Simulation summary

An O atom (neighbours Ga at 1.85 Å (which has 4 O), Ga at 1.90 Å (4 O), Ga at 1.98 Å (5 O)) in melt-quenched amorphous InGaZnO4 (quench rate 270 K/ps) (no defects, quench #6) was studied in r²SCAN ΔSCF (remark: not checked against measurements; a learned potential made the glass), where its core-level O 1s binding-energy shift (relative to its element's mean in the defect-free film) equals 0.29 eV.
Within HSE06 ΔSCF, an O atom (bonded to 1 Si at 1.61 Å and 2 Hf at 2.25 to 2.31 Å; 4.6 Å from the defect's centre; 0.2 Å into the monoclinic HfO2 from the interface) at an O vacancy with 2 La in place of 2 Hf beside it (charge -1; spin moment 1 μB; 0.9 Å into the monoclinic HfO2 from the interface) in a stack of m-HfO2(001)/a-SiO2 heterostructure (remark: atoms' shifts narrowly missed their lab check; one small model of the interface; the mean of any spin-split line; includes a wider rearrangement of the stack) is found to have a core-level O 1s binding-energy shift (relative to the mean line inside the monoclinic HfO2 without the defect) of 0.31 eV.
An O atom (bonded to 2 Si at 1.61 to 1.65 Å with an angle of 140°; 3.2 Å from the defect's centre; 0.5 Å into the amorphous Si4O5N2 from the interface) at interstitial H (charge -1; 0.7 Å into the Si from the interface) in a stack of Si4O5N2 on Si(001) was studied in HSE06 ΔSCF (remark: atoms' shifts narrowly missed their lab check; one small model of the interface), where its core-level O 1s binding-energy shift (relative to the mean line inside the amorphous Si4O5N2 without the defect) equals -1.17 eV.
An O atom (bonded to 2 Si at 1.61 to 1.63 Å with an angle of 142°; 5.7 Å into the amorphous SiO2 from the interface at the Si face (0001) of 4H-SiC) in a stack of SiO2 on the {0001} faces of 4H-SiC (structural model 3) was studied in r²SCAN ΔSCF on HSE06 geometries (remark: atoms' shifts narrowly missed their lab check; one small model of the interface), where its core-level O 1s binding-energy shift (relative to the mean line inside the amorphous SiO2) equals 0.01 eV.
A C dopant on an O site (C_O) in hexagonal lanthanum oxide (charge -2, on the O site with 6 La at 2.73 Å, atom: O with 4 La at 2.33 to 2.39 Å, 3.2 Å from the defect) was studied in PBEsol ΔSCF on r²SCAN geometries (remark: such values missed their lab check), where its core-level O 1s binding-energy shift (relative to the same site in the perfect crystal) equals -0.32 eV and its core-level O 1s binding-energy shift (relative to the mean over O's sites in the perfect crystal) equals -0.19 eV.
Within r²SCAN ΔSCF on HSE06 geometries, an O atom (bonded to 2 Si at 1.63 to 1.64 Å with an angle of 136°; 2.5 Å from the defect's centre; 0.6 Å into the amorphous SiO2 from the Si/SiO2 interface at the channel's upper face) at interstitial H (charge +1; 1.3 Å into the amorphous SiO2 from the Si/SiO2 interface at the channel's upper face) in a stack of HfO2 on SiO2/Si(001) (remark: atoms' shifts narrowly missed their lab check; one small model of the interface; not converged with the cell's size) is found to have a core-level O 1s binding-energy shift (relative to the same atom without the defect) of 0.09 eV.
An O atom (neighbours Zn at 1.95 Å (which has 4 O), In at 2.04 Å (5 O), In at 2.08 Å (5 O); 3.53 Å from the defect) at an O vacancy holding one H (charge -1; as H on metal; the missing O was bonded to 1 In, 1 Ga and 2 Zn; nearest metals Zn at 1.9 Å, Ga at 1.9 Å, Zn at 2.4 Å, In at 3.2 Å and Ga at 3.4 Å) in amorphous phase of In-Ga-Zn-O with 3:1:2 cation stoichiometry was studied in r²SCAN ΔSCF (remark: not checked against measurements; a learned potential made the glass; it may ionize in a larger cell; metals trap two of the electrons, and in HSE06 such forms are almost never as stable as charge +1; without the cell's charged background, about 0.2 eV higher per unit of positive charge), where its core-level O 1s binding-energy shift (relative to its element's mean in the defect-free film) equals -0.50 eV.
An O atom (neighbours Ga at 1.87 Å (which has 4 O), Ga at 1.87 Å (4 O), Ga at 1.88 Å (4 O)) in amorphous phase of In-Ga-Zn-O with 1:3:2 cation stoichiometry (no defects, quench #4) was studied in r²SCAN ΔSCF (remark: not checked against measurements; a learned potential made the glass), where its core-level O 1s binding-energy shift (relative to its element's mean in the defect-free film) equals 0.76 eV.
Within HSE06 ΔSCF on r²SCAN+rVV10 geometries, an O atom (in C5MoO5; bonded to C, and to Si of the surface) of reacted Mo(CO)6 (split into C5MoO5 (on Si) and CO (on Si)) on pristine p(2×2)-reconstructed Si(100) with buckled dimers (adsorbate coverage of 0.85 per nm²) (remark: not checked against measurements; other products may be lower) is found to have a core-level O 1s binding-energy shift (relative to O bonded to C in gaseous hexacarbonylmolybdenum) of -1.20 eV.
Within r²SCAN ΔSCF, an Y dopant on an In site (Y_In) in bixbyite indium oxide (charge 0, on the In site with 6 O at 2.13 to 2.23 Å, atom: O with 3 In at 2.16 to 2.24 Å and 1 Y at 2.20 Å, 2.2 Å from the defect) (remark: such values missed their lab check) is found to have a core-level O 1s binding-energy shift (relative to the perfect crystal) of -0.09 eV, an initial-state part of the O 1s shift (relative to the perfect crystal) of -0.22 eV and a final-state (screening) part of the O 1s shift (relative to the perfect crystal) of 0.13 eV.
Within RPBE ΔSCF on r²SCAN+rVV10 geometries, an O atom (in CHOS; bonded to C) of reacted COS (turned into CHOS (with H from the slab, on Ru)) on Ru(0001) slab with H adatoms in threefold fcc sites at full monolayer coverage (adsorbate coverage of 0.99 per nm²) (remark: not checked against measurements; other products may be lower; a charge-transfer final state, so the main line may lie higher) is found to have a core-level O 1s binding-energy shift (relative to O bonded to C in gaseous COS, after adding the adsorbate-free surface's work function) of -4.17 eV.
Within r²SCAN ΔSCF, Na on Zn's site next to interstitial H in wurtzite ZnO (P63mc) (charge 0, atom: O with 3 Zn at 1.92 Å and 1 Na at 2.18 Å, 2.2 Å from the defect) (remark: such values missed their lab check) is found to have a core-level O 1s binding-energy shift (relative to the perfect crystal) of -0.69 eV, an initial-state part of the O 1s shift (relative to the perfect crystal) of -0.83 eV and a final-state (screening) part of the O 1s shift (relative to the perfect crystal) of 0.14 eV.
An O atom (in C7H6O; bonded to C, and to Si of the surface; accepting an H bond from O) of reacted benzaldehyde (inserted into a surface Si-O bond) on amorphous SiO2 with 4.1 OH per nm² (coverage 0.69 per nm²) was studied in r²SCAN ΔSCF on r²SCAN+rVV10 geometries (remark: not checked against measurements; one small patch, and a learned potential made the glass; the surface is metastable, as it has a lower form; other products may be lower), where its core-level O 1s binding-energy shift (relative to O bonded to C in gaseous benzaldehyde) equals 1.01 eV, its initial-state part of the O 1s shift (relative to O bonded to C in gaseous benzaldehyde) equals 1.55 eV and its final-state (screening) part of the O 1s shift (relative to O bonded to C in gaseous benzaldehyde) equals -0.54 eV.
Within LAK ΔSCF on r²SCAN geometries, an O atom (neighbours Ga at 1.92 Å (which has 5 O), In at 2.15 Å (4 O), In at 2.16 Å (6 O), In at 2.31 Å (6 O); 2.29 Å from the defect) at an O vacancy holding one H (charge +1; as H on metal; the missing O was bonded to 3 In; nearest metals In at 1.9 Å, In at 2.2 Å, In at 2.8 Å, In at 3.3 Å and In at 3.6 Å) in amorphous phase of In-Ga-Zn-O with 10:1:1 cation stoichiometry (remark: not checked against measurements; a learned potential made the glass; without the cell's charged background, about 0.2 eV higher per unit of positive charge) is found to have a core-level O 1s binding-energy shift (relative to its element's mean in the defect-free film) of 0.30 eV.
An O atom (bonded to 2 Si at 1.61 to 1.63 Å with an angle of 144°; 3.9 Å from the defect's centre; 1.8 Å into the amorphous SiO2 from the interface) at a Si dangling bond (backed by three Si, a model of the Pb1 centre) with N in place of the Si (charge 0; 1.2 Å into the Si from the interface) in a stack of SiO2-on-silicon system with (001) substrate orientation was studied in r²SCAN ΔSCF on HSE06 geometries (remark: atoms' shifts narrowly missed their lab check; one small model of the interface), where its core-level O 1s binding-energy shift (relative to the mean line inside the amorphous SiO2 without the defect) equals -0.65 eV.
Within r²SCAN ΔSCF on r²SCAN+rVV10 geometries, an O atom (bonded to C; one of 3 alike) of intact adsorbed dicobalt hexacarbonyl tert-butylacetylene on clean (110) surface of RuAl (adsorbate coverage of 1.00 per nm²) (remark: not checked against measurements; at best metastable, as a reacted form is lower) is found to have a core-level O 1s binding-energy shift (relative to O bonded to C in gaseous CCTBA, after adding the adsorbate-free surface's work function) of -1.88 eV, an initial-state part of the O 1s shift (relative to O bonded to C in gaseous CCTBA, after adding the adsorbate-free surface's work function) of -0.04 eV and a final-state (screening) part of the O 1s shift (relative to O bonded to C in gaseous CCTBA, after adding the adsorbate-free surface's work function) of -1.84 eV.